DFT results

r²SCAN molecular dynamics gives one impact of a neutral 25 eV Ar atom on free sheet of graphene (incident along the normal, on a line that passes 0.76 Å from C at the top and 0.86 Å from C at the top, slab at 0 K, depths below the host's highest atom, negative above it) (remark: one trajectory, not a mean) a projectile nearest-neighbour distance after 74.2 fs of 3.13 Å and a projectile nearest-neighbour distance after 99.3 fs of 3.50 Å. RPBE on r²SCAN+rVV10 geometries gives a short-circuited RuO2(100)/Hf0.5Zr0.5O2(001)/RuO2(100) capacitor with a polar Pca2_1 film and O-terminated electrodes (8 cation planes thick, ordered alloy, rutile RuO2 strained to fit the film, abrupt single-domain model, polarization counted from cubic fluorite, with 1/2 O removed and 1/2 N added for each outermost cation at its top interface, polarized away from the top interface) (remark: not checked against measurements; an electrode reconstructed; sensitive to spin; sensitive to spin in the reference capacitor; the reference film became distorted at an interface) an n-type Schottky barrier shift at the top interface with respect to the stoichiometric case of -0.72 eV. r²SCAN on HSE06 geometries predicts that a ruthenium substitutional on aluminum in corundum (Al2O3) (charge -2, spin 1/2, about C1 symmetry, nucleus: O with 3 Al at 1.75 to 1.86 Å and 1 Ru at 2.23 Å, 2.23 Å from the atom with the most spin) (remark: this charge is never the stable one; in a test radical the isotropic part was over 25% off the all-electron value) has a ¹⁷O isotropic hyperfine coupling constant of -82.5 MHz and a ¹⁷O anisotropic hfi parameter (A∥ − a)/2 of -9.86 MHz. r2SCAN meta-GGA predicts that Y at the Σ3 (111)[1-10] symmetric tilt grain boundary in fcc Cu (one solute atom per 0.66 nm²) (remark: not checked against measurements) has an E(solute at its most stable site on either fracture surface) − E(solute on a substitutional site in bulk Cu) of -1.74 eV. HSE06 hybrid DFT predicts that F on O's site next to F on O's site in monoclinic ZrO2 (space group P21/c) (charge +1, spin 1/2, on the O site with 3 Zr at a mean 2.09 Å and the O site with 3 Zr at a mean 2.09 Å, about C1 symmetry, nucleus: F with 3 Zr at 2.20 to 2.29 Å and 1 O at 2.49 Å, part of the defect, 2.21 Å from the atom with the most spin) has an integrated spin magnetization in the atom's Voronoi volume of 0.014 electrons and a l = 1 component of the spin population in the atom's PAW sphere of 0.002 electrons. LAK with a full core hole on r²SCAN geometries predicts that an O atom (of a hydroxyl; neighbours Ga at 1.89 Å (which has 4 O), Zn at 2.10 Å (5 O), Zn at 2.21 Å (4 O); H at 0.977 Å; 0.98 Å from the defect) at interstitial H (charge +1; as a hydroxyl; nearest metals Zn at 2.3 Å, Ga at 2.5 Å, Ga at 2.6 Å, Zn at 2.7 Å and Ga at 3.1 Å) in amorphous 1:3:6 indium-gallium-zinc oxide (spectrum broadened by 1 eV, photon energies calibrated using the experimental ZnO peak) (remark: such values missed their lab check; a learned potential made the glass) has an O K-edge absorption onset at a cross section of 0.25 Mb of 534.23 eV, a normalized first moment of the O K-edge XAS spectrum over 528–548 eV of 539.44 eV and a photon energy hν of the single maximum in the O K-edge photoabsorption cross-section of 537.2 eV. PBE0-D3(BJ)//ωB97X-D3(BJ) predicts that the gas-phase conversion of ScBr3 to Sc(SiCl3)Br2 via silylation by Si2Cl6 with release of SiBrCl3 (remark: not checked against measurements; an atom bridges the metal and another atom in the product) has an enthalpy of reaction at 298 K of 66.9 kJ mol⁻¹. r2SCAN meta-GGA gives an O atom (bonded to 1 In and 3 Zn at 1.90 to 2.16 Å) in a-In-Zn-O (cation ratio In:Zn = 1:1) (defect-free quenched configuration #6) (remark: such values missed their lab check; a learned potential made the glass) a C_Q(¹⁷O) of 3.17 MHz and an EFG tensor asymmetry of 0.79. HSE06 ΔSCF on r²SCAN+rVV10 geometries gives a surface F atom (bonded to Si of the adsorbate; 0.3 Å above the adsorbate-free surface's top heavy atom) beside reacted SiMe3Cl (split into C3H9FSi (with F from the slab, with no bond to the surface) and Cl (on In)) on fluorinated bixbyite In2O3(111) slab with 3.4 bridge-site F atoms per nm² of surface (θ = 0.56 nm⁻²) (remark: its lab check passed, but had no case like this; other products may be lower) a BE(F 1s) relative to E_vac of the surface prior to adsorption (single-line experimental calibration) of 692.05 eV. r²SCAN with half a core hole predicts that an O atom (neighbours Zn at 2.06 Å (which has 6 O), In at 2.10 Å (5 O), Zn at 2.11 Å (5 O), In at 2.37 Å (6 O)) in amorphous In-Ga-Zn oxide (In:Ga:Zn = 2:1:3) (defect-free, quenched sample 2, 1 eV broadening, energy scale calibrated to ZnO's measured peak) (remark: not checked against measurements; a learned potential made the glass) has an absolute height of the 1st of 2 peaks in the oxygen K-edge absorption spectrum of 0.94 Mb and an O K-edge XANES peak height (absolute cross section, 2nd of 2 peaks) of 0.83 Mb. harmonic transition-state theory on rev-vdW-DF2 predicts that Co(PF3)(ads) → Co(ads) + PF3(ads) on CoSi2(110) with mixed Co/Si termination (remark: this method missed its lab check on barriers) has a log10 k_f(200 °C) in s⁻¹ of 4.2, a log10 k_f(300 °C) in s⁻¹ of 5.7, a log10 k_f(400 °C) in s⁻¹ of 6.7 and a log10 of the reverse rate coefficient in s⁻¹ per surface site at 300 °C, for unit coverages of the reacting species of 4.1. RPBE on r²SCAN+rVV10 geometries gives a shorted capacitor of polar (Pca21) Hf0.5Zr0.5O2 (111) between Rh(111) electrodes (6 cation planes thick, ordered alloy, fcc Rh strained to fit the film, abrupt single-domain model, polarization counted from cubic fluorite, with 1/2 H added for each outermost cation at its top interface, polarized toward the top interface) (remark: not checked against measurements; includes any change in the interface's reconstruction) an energy of hydrogenating the interface from its stoichiometric state, referenced to H2 at 0 K, uncorrected of -0.20 eV per H added. r2SCAN meta-GGA gives the recoil ejection of Ru from the surface of Ru(0001), with a quarter layer of O in hcp hollows (2×2) (out-of-plane outward kick to Ru, surface bonds 10 Ru-Ru and 1 Ru-O, 1.14 Å below the highest atom, 1.01 nm² cell, T 0 K) a mean length of its Ru-Ru bonds to the surface before the kick of 2.77 Å, a Ru–O bond length to the surface before the recoil of 2.01 Å, a net Bader charge of the kicked ruthenium atom prior to recoil of 0.22 e, an average net atomic charge (Bader) per O atom bonded to it before the recoil is applied of -0.87 e and an average net atomic charge (Bader) per Ru atom bonded to it before the recoil is applied of 0.11 e. HSE06 hybrid DFT predicts that a tin substitutional on arsenic in zinc-blende InAs (net charge: +1, number of unpaired electrons: 2) (remark: rough, as its electronic state depends on the k-points) has an on-site IFC of Sn (softest axis) of 5.3 eV/Å², a Sn self-force constant in the principal direction of intermediate stiffness of 5.3 eV/Å² and an on-site IFC of Sn (stiffest axis) of 9.4 eV/Å². HSE06-D3(BJ) predicts that the band of the Si-O stretch of OH bonded to Si (3 modes per cell) at the reacting site before the step O-H* + HfCl4 → O-HfCl3* + HCl on β-Si3N4(0001) covered with OH (6.0 nm⁻²) and NH (6.0 nm⁻²) (slab model with a cell area of 1.5 nm²) has a ⟨d⟩ of the stretching bonds of 1.629 Å. HSE06 hybrid DFT gives a defect pair of a boron substitutional on silicon and a sulfur substitutional on carbon in 4H-SiC (space group P6_3mc, hexagonal) (4H polytype, charge 0, spin 1/2, on the hexagonal site of C and the hexagonal site of Si, about Cs symmetry, nucleus: Si with 4 C at 1.88 to 1.90 Å, 2.83 Å from the atom with the most spin) (remark: the cell is far too small for this state; sensitive to the k-mesh; the isotropic part lacks core polarization) a smallest-magnitude principal value of the ²⁹Si hyperfine tensor of 0.70 MHz, a middle principal silicon-29 HFC value by magnitude of 6.71 MHz and a largest-magnitude principal value of the ²⁹Si hyperfine tensor of 6.86 MHz. PBEsol on HSE06 geometries predicts that a defect pair of a tungsten substitutional on hafnium and a hafnium-site vacancy in monoclinic HfO2 (charge -1, spin 1/2, about C1 symmetry, nucleus: Hf with 7 O at 2.04 to 2.26 Å, 4.28 Å from the atom with the most spin) (remark: this charge is never the stable one) has an integrated spin magnetization in the atom's Voronoi volume of 0.001 electrons. RPBE//rev-vdW-DF2 gives the reaction Ni(dmap)2* → Ni(CH3N(CH3)CH2C(CH3)O)(dmap)* + H* on Al/Ni-terminated NiAl(110) precovered with 2.4 CH3 per nm² (1.64 nm² cell, dmap: 1-dimethylamino-2-propoxide) (remark: any barrier to entering the layer is left out) a transition-state energy relative to the gas-phase reactant of 1.80 eV. rev-vdW-DF2 predicts that the band of the W-O stretch of O bonded to Mo and W (mixed with the Mo-O stretch of O bonded to Mo and W; one mode per cell) at the reacting site before the step MoO2Cl* → MoO2* + Cl* (earlier: MoO2Cl2 dissociates at its bond to Cl) on bare tungsten (110) substrate (slab model with a cell area of 1.1 nm²) (remark: not checked against measurements; other bonds also changed, which the equation doesn't show) has an infrared intensity per cell for polarization perpendicular to the surface of 9.6 km/mol. r2SCAN meta-GGA predicts that a lithium substitutional on aluminum in intermetallic AuAl2 (space group Fm-3m, cubic) has a Bader charge on Li of 0.86 e, an atomic magnetic moment of lithium of 0 μ_B, a relaxation volume of 1.1 Å³, a d_min(Li-Au) of 2.65 Å and a d_min(Li-Al) of 2.99 Å. rev-vdW-DF2 gives the band of the symmetric C-H stretch of CH3 bonded to Si (3 modes per cell) at the reacting site after the step SiMe3(NMe2) → SiMe3* + NMe2* on bare p(2x2) Ge(100) slab with buckled Ge–Ge dimers (slab model with a cell area of 1.3 nm²) (remark: not checked against measurements; the product may have lower forms) an infrared intensity per cell for polarization perpendicular to the surface of 5.0 km/mol. r²SCAN+rVV10 predicts that the band of the symmetric C-H stretch of CH3 bonded to C (one mode per cell) at the reacting site after the step O-H* + ZnEt2 → O-ZnEt* + C2H6 on amorphous InGaZnO4 with a surface OH density of 6.9 nm⁻² (slab model with a cell area of 1.2 nm²) (remark: one small patch, and a learned potential made the glass; noisy force constants; the product may have lower forms) has an axial component of the bond's Cartesian interatomic force constant of 29.0 eV/Å². r2SCAN meta-GGA gives an O atom (bonded to 1 In and 2 Ga; to 3 Ga without the defect; 2.56 Å from the defect) at interstitial H (charge -1; as H on metal; nearest metals Ga at 1.7 Å, Zn at 1.9 Å, Ga at 2.5 Å, Ga at 2.6 Å and Ga at 3.2 Å) in amorphous 1:4:1 indium-gallium-zinc oxide (remark: such values missed their lab check; a learned potential made the glass; usually not the lowest form at this charge) a C_Q(¹⁷O) of 5.26 MHz and an EFG tensor asymmetry of 0.61. rev-vdW-DF2 gives the sublimation 1/2 Al2(C5H10N)2(Me)4(s) → AlC7H16N(g) (C5H10N has SMILES [NH-]C1CCCC1) (molecular solid, space group P41212, 4 formula units in the primitive cell) (remark: this method missed its lab check on differences between like compounds; probably too high, as the crystal has no thermal expansion or disorder) a ΔS_sub(298 K, 1 bar) of 246 J/(mol K). HSE06 hybrid DFT predicts that a defect pair of a carbon substitutional on boron and an oxygen substitutional on nitrogen in c-BN (charge -1, spin 1/2, about Cs symmetry, nucleus: B with 1 O at 1.52 Å, 2 N at 1.57 Å and 1 C at 1.58 Å, 1.58 Å from the atom with the most spin) (remark: in a test radical the isotropic part was over 25% off the all-electron value) has a smallest-magnitude ¹¹B A-tensor principal component of -11.4 MHz, a ¹¹B principal hyperfine component A_2 (intermediate in magnitude) of -14.1 MHz, a ¹¹B hyperfine tensor eigenvalue of largest magnitude of -17.2 MHz and a core-polarization correction to the ¹¹B Fermi-contact hyperfine coupling of 2.38 MHz. r²SCAN+rVV10//rev-vdW-DF2 gives Rh(PF3)2 adsorbed on Si-terminated MnP-type RhSi(011) (axes b < a < c) precovered with 12.6 Si per nm² (periodic surface cell of 1.58 square nanometres) (remark: the same calculation in rev-vdW-DF2 missed its lab check on clean surfaces; the search may have missed a lower arrangement of the layer) a formation energy w.r.t. Rh(s) + HF(g) + PH3(g) + H2(g) of -6.16 eV and a change in adsorption energy relative to the clean surface (positive = weaker binding) of 0.23 eV. r2SCAN meta-GGA predicts that gold diffusing by the vacancy mechanism in intermetallic IrAl (space group Pm-3m, cubic) (on the Ir sublattice, in a pair with one Ir vacancy) (remark: this method missed its lab check; the ideal crystal is unstable in this method; an upper bound) has an activation energy of diffusion at a fixed vacancy concentration of 4.71 eV. collision-limit rate theory on r²SCAN-D4//ωB97X-D3(BJ) gives the gas-phase protolysis Cu(iPr-amd) + H2O2 → Cu(OOH) + HiPr-amd (HiPr-amd: N,N'-diisopropylacetamidine, iPr-amd: N,N'-diisopropylacetamidinate) (remark: the same calculation in ωB97M-V missed its lab check on rates; no saddle was found, and the real rate may be far lower; the pair may be trapped as a complex) a log10 of an upper bound on the high-pressure-limit rate coefficient in cm³ molecule⁻¹ s⁻¹ at 100 °C of -13.2, a log10 of an upper bound on the high-pressure-limit rate coefficient in cm³ molecule⁻¹ s⁻¹ at 200 °C of -12.0, a log10 of an upper bound on the high-pressure-limit rate coefficient in cm³ molecule⁻¹ s⁻¹ at 300 °C of -11.2 and a log10 of an upper bound on the high-pressure-limit rate coefficient in cm³ molecule⁻¹ s⁻¹ at 400 °C of -10.7. HSE06 at r²SCAN's lattice gives a defect pair of a carbon substitutional on nitrogen and a carbon substitutional on nitrogen in wurtzite AlN (Cs-symmetric defect, net charge +3) a d(C–C) at the defect of 1.335 Å. PBE0-D3(BJ)//ωB97X-D3(BJ) predicts that the gas-phase dissociative electron attachment e⁻ + CoCp(C2Me2)(CO) → Co(C2Me2)(CO) + Cp⁻ (C2Me2: 2-butyne) (remark: not checked against measurements; the double hybrid and the other functionals disagree) has a thermodynamic threshold energy at 0 K of 1.13 eV. DFT (PBEsol) gives a (001) superlattice of perovskite BaTiO3 and BaZrO3 (3 and 1 cation planes in turn, stress-free, space group Pmc21) (remark: not checked against measurements) a lowest optical phonon frequency at q = 0 (40-atom cell, no non-analytic correction) of 71 cm⁻¹ and a highest long-wavelength optical phonon frequency (40-atom cell, no longitudinal-transverse splitting) of 823 cm⁻¹. HISS predicts that an O vacancy near the interface of amorphous La2O3 on amorphous HfO2 (2.3 Å into the amorphous HfO2 from interface 1, at a site bonded to 3 Hf) (remark: one site in one model; the same calculation in HSE06 missed its lab check) has a (+1/0) charge transition level above the a-La2O3 VBM of 4.12 eV.